Task: estimate the DFT-r2SCAN result for a neutral vacancy on the Mg sublattice in chalcopyrite magnesium silicon arsenide (32-atom supercell).
Answer: average displacement of first-nearest-neighbor atoms away from the defect site -0.117 Å and maximum displacement of a host atom from its unrelaxed position 0.144 Å